DFT results

formula; symmetry; system; theory; remark; cleaving energy [J m-2]
rhombohedral BiSbTe3; R3m; 2D slab, 3L; PBEsol+D3(BJ); doubtful: it includes the strain energy of another functional's geometry; 0.73
tetragonal SnF4; I4/mmm; 2D slab, 1 monolayer; r²SCAN+D3(BJ); -; 0.47